Calculated properties

[r2SCAN+rVV10] rearranged bare β-Si3N4(0001) after HF adsorption to a coverage of 1.3 nm⁻², 1.50 nm² surface cell (remark: from a provisional projection): mean H-N ICOHP (added H bonded to 1 N) = -8.60 eV, mean H-N bond order ICOBI (added H bonded to 1 N) = 0.85
[DFT-r2SCAN] an extra Ni atom in amorphous HfAl2O5, charge +3, mean over cells' lowest sites (remark: a learned potential made the glass): Bader charge of Ni = 1.38 e, net spin moment = 1 μB
[r2SCAN on r2SCAN+rVV10 geometries] t-HfO2 (101) slab in vacuum (P42/nmc, 6 cation layers), indexed on a 3.6 × 3.6 × 5.2 Å cell, with 2 H2O taken up on each face, doped with 1 Si for Hf per 45 Å² cell, dopants in the second cation layer at the face with the lower vacuum level before doping (remark: not checked against measurements): solution energy (taking up α-cristobalite and giving off monoclinic HfO2) = 0.474 eV per Si
[DFT-HSE06] α-GeSe (Pnma, No. 62), As_Se (remark: may be too deep; a charge may not be stable; a less sure level; not checked against measurements): transition level above valence band (+1/0) = 0.00 eV, transition level below conduction band (+1/0) = 1.36 eV
[HSE06 ΔSCF on r2SCAN+rVV10 geometries] silicon (100) surface (2×1) whose dimers each carry one hydrogen atom and one OH group, with all the groups on the same side of the row, C atom (in C4H12NSi; bonded to 3 H and C; one of 2 alike) of the adsorbed product of the step O-H* + SiH2(NEt2)2 → O-SiH2(NEt2)* + HNEt2, adsorbate coverage of 0.85 per nm² (remark: its lab check passed, but had no case like this; the surface is metastable, as it has a lower form; the product may have lower forms): core-level C 1s binding energy (from the vacuum level of the adsorbate-free surface, calibrated to one measured line) = 289.74 eV
[DFT-HSE06] HfZrO4 (Pc), N on O's site next to Sr on Hf's site, polar orthorhombic phase, Hf and Zr in alternate (001) planes, charge +2, spin 1/2, on the O site with 2 Hf and 1 Zr at a mean 2.11 Å, about C1 symmetry, nucleus: Sr with 7 O at 2.26 to 2.79 Å and 1 N at 2.53 Å, part of the defect, 2.53 Å from the atom with the most spin: quadrupole coupling eQVzz/h of ⁸⁷Sr = 79.7 MHz, field-gradient asymmetry η = 0.43, net spin on the atom (in its Voronoi cell) = 0.003 electrons, net s spin on the atom (in its PAW sphere) = -0.001 electrons, net d spin on the atom (in its PAW sphere) = 0.002 electrons, net f spin on the atom (in its PAW sphere) = 0.001 electrons
[HSE06 on r2SCAN geometries] a-In–Ga–Zn–O with cation ratio In:Ga:Zn = 1:3:6, O atom (of a hydroxyl; neighbours Zn at 1.98 Å (which has 4 O), Zn at 2.15 Å (5 O), In at 2.33 Å (6 O); H at 0.983 Å; 0.98 Å from the defect) at interstitial H (charge +1; as a hydroxyl; nearest metals Zn at 2.4 Å, Zn at 2.4 Å, Zn at 2.5 Å, In at 2.8 Å and Ga at 2.8 Å) (remark: such values missed their lab check; a learned potential made the glass; includes a lasting rearrangement of the glass): quadrupole coupling C_Q of ¹⁷O = -5.11 MHz, field-gradient asymmetry η = 0.68
[DFT-r2SCAN] Ga atom dissolved interstitially in amorphous W64B20N16, atom relaxed after insertion at the largest voids, unweighted mean over sites (remark: not checked against measurements; a learned potential made the glass; the glass settled further at some sites): solution energy (against bulk Ga) = 0.57 eV
[r2SCAN+rVV10] (101) face of α-cristobalite (SiO2) bearing 4.9 single silanols (≡Si–OH) per square nanometre, reaction O-H* + Ta(NtBu)(NEtMe)3 → O-Ta(NtBu)(NEtMe)2* + HNEtMe (first ligand exchange), 1.63 nm² supercell: zero-point correction to the adsorption energy before reaction = 0.00 eV, zero-point correction to the reaction energy (from the separated reactants to the separated products) = 0.04 eV
[DFT-r2SCAN] a-In-Zn-O (cation ratio In:Zn = 1:5), O atom (bonded to 4 Zn; 2.84 Å from the defect) at interstitial H (charge +1; as a hydroxyl; nearest metals Zn at 2.4 Å, Zn at 2.4 Å, Zn at 2.5 Å, Zn at 2.6 Å and Zn at 2.7 Å) (remark: not checked against measurements; a learned potential made the glass; includes a lasting rearrangement of the glass; without the cell's charged background, about 0.2 eV higher per unit of positive charge; with the core hole its sign may differ): initial-state O 1s binding-energy shift (relative to its element's mean in the defect-free film) = 0.01 eV, initial-state O 1s binding-energy shift (relative to the same atom without the defect) = -0.05 eV
[DFT-r2SCAN] a-In–Ga–Zn–O with cation ratio In:Ga:Zn = 3:1:1, O atom (bonded to 3 In and 1 Zn; 2.62 Å from the defect) at interstitial H (charge -1; as H on metal; nearest metals Zn at 1.9 Å, In at 1.9 Å, In at 2.1 Å, In at 3.1 Å and In at 3.2 Å) (remark: not checked against measurements; a learned potential made the glass; usually not the lowest form at this charge; includes a lasting rearrangement of the glass; without the cell's charged background, about 0.2 eV higher per unit of positive charge; with the core hole its sign may differ): initial-state O 1s binding-energy shift (relative to its element's mean in the defect-free film) = -0.35 eV, initial-state O 1s binding-energy shift (relative to the same atom without the defect) = -0.24 eV
[PBEsol on rescaled r2SCAN geometries] PtAl2 (Fm-3m, No. 225), freestanding 3.15-nm-thick (100)-oriented thin film, 21 atomic planes, top and bottom surfaces terminated by aluminum: density of states at the Fermi level = 0.378 states/(eV atom)
[PBE0-D3(BJ)//ωB97X-D3(BJ)] the gas-phase ligand exchange Ti(CH3)2Cp2 + Zn(C2H5)2 → Ti(C2H5)(CH3)Cp2 + Zn(C2H5)(CH3) (remark: not checked against measurements): reaction enthalpy at 298 K = -6.9 kJ/mol
[r2SCAN ΔSCF on r2SCAN+rVV10 geometries] pristine monoclinic HfO2(001), N atom (bonded to 2 H and N, and to Hf of the surface; donating an H bond to O; one of 2 alike) of intact adsorbed N2H4, adsorbate coverage of 0.95 per nm² (remark: its lab check passed, but had no case like this; the surface is metastable, as it has a lower form): core-level N 1s binding energy (from the vacuum level of the adsorbate-free surface, calibrated to one measured line) = 407.01 eV
[HSE06 on r2SCAN geometries] amorphous Ga-Zn oxide (Ga:Zn = 1:5), O atom (bonded to 4 Zn; 3.34 Å from the defect) at an O vacancy (charge +2; the missing O was bonded to 1 Ga and 3 Zn; nearest metals Zn at 1.8 Å, Zn at 2.1 Å, Zn at 2.3 Å, Ga at 2.5 Å and Zn at 3.2 Å) (remark: such values missed their lab check; a learned potential made the glass): quadrupole coupling C_Q of ¹⁷O = -1.73 MHz
[r2SCAN on r2SCAN+rVV10 geometries] bare wurtzite ZnO(10-10), surface Zn atom (bonded to 3 O, and to F of the adsorbate; 0.1 Å above the adsorbate-free surface's top heavy atom; Zn-O 1.93 to 2.06 Å, Zn-adsorbate F 1.86 Å; one of 2 alike) beside reacted NF3 (split into FN (on O) and 2 × F (on Zn)), coverage 0.75 per nm² (remark: other products may be lower): Bader charge of Zn (ground state) = 1.34 e, Bader charge of Zn (with the core hole, counting its charge) = 1.93 e
[rev-vdW-DF2] bare (0001)-oriented Ru, band of the C-C stretch of CH bonded to two C and Ru (mixed with the bend of CH bonded to two C and Ru; the 2nd highest in wavenumber of 5 such; 2 modes per cell) at the reacting site after the step RuCp2 → Ru(C5H5)* + C5H5*, cell area 1.0 nm² (remark: such values missed their lab check in r2SCAN+rVV10; the product may have lower forms): harmonic wavenumber (intensity-weighted mean) = 1270 cm-1
[DFT-r2SCAN] 4H-SiC, nearest-neighbor Si_C–Mg_Si pair, Si on h and C on k, m = 2 μB at charge +2, m = 1 μB at charge +1, q = +2 in a metastable configuration (remark: it has rearranged away from the named sites; one charge is never the lowest (negative U); such values missed their lab check): relaxation energy (charge +2, from the geometry of charge +1) = 0.50 eV, Huang Rhys factor (charge +2, from the geometry of charge +1) = 15, effective phonon energy (charge +2, along the +2/+1 configuration coordinate) = 28 meV, relaxation energy (charge +1, from the geometry of charge +2) = 0.69 eV, Huang Rhys factor (charge +1, from the geometry of charge +2) = 20, effective phonon energy (charge +1, along the +2/+1 configuration coordinate) = 32 meV
[PBEsol ΔSCF on r2SCAN+rVV10 geometries] surface-hydroxylated m-ZrO2(-111) (4.5 OH_br/nm²), Cl atom (bonded to Si; accepting an H bond from O) of intact adsorbed Si2Cl6, adsorbate coverage of 0.75 per nm² (remark: its lab check passed, but had no case like this; partly dissociated, with a bond stretched by over 18%; a bond of the surface opens): core-level Cl 2p3/2 binding energy (from the vacuum level of the adsorbate-free surface, calibrated to one measured line) = 203.04 eV
[LAK on r2SCAN geometries] amorphous Ga2O3 (a-Ga2O3), Ga atom (bonded to 5 O; 2.65 Å from the defect) at interstitial H (charge +1; as a hydroxyl; nearest metals Ga at 2.4 Å, Ga at 2.7 Å, Ga at 3.1 Å, Ga at 3.3 Å and Ga at 3.3 Å) (remark: such values missed their lab check; a learned potential made the glass): quadrupole coupling C_Q of ⁷¹Ga = -20.4 MHz
[DFT-r2SCAN] bulk GaSb (F-43m) in which Cd substitutes for 6.25% of the Ga (N_Cd = 1.1×10²¹ cm⁻³), non-SOC calculation, ordered array of charge-neutral dopants, undoped r2SCAN+rVV10 cell parameters (remark: the same calculation in HSE06 missed its lab check): rise of the absorption edge = 0.663 eV, optical effective mass of the holes = 0.355 m_e, unscreened plasma energy = 2.07 eV
[HSE06 on r2SCAN geometries] Zr atom dissolved interstitially in amorphous InGaZnO4, Fermi energy at midgap (remark: not checked against measurements; a learned potential made the glass; the cell was lower at charge +3, which isn't counted): most stable charge state = 4 e
[DD-PBE0 on r2SCAN geometries] Mo atom dissolved interstitially in amorphous Al2SiO5, +1 charge state, Fermi level at the middle of the gap, averaged over supercells using the most stable site in each (remark: not checked against measurements; a learned potential made the glass): solution energy (against a free Mo atom) = -2.24 eV
[DD-PBE0 on HSE06 geometries] zincblende InP, H_i, charge 0, spin 1/2, about C3v symmetry, nucleus: P with 4 In at 2.55 to 2.58 Å, 2.58 Å from the atom with the most spin, mean of 3 alike (remark: this charge is never the stable one; the isotropic part lacks core polarization): isotropic ³¹P hyperfine coupling a = 162 MHz, axial ³¹P hyperfine coupling b (A∥ = a + 2b) = 18.8 MHz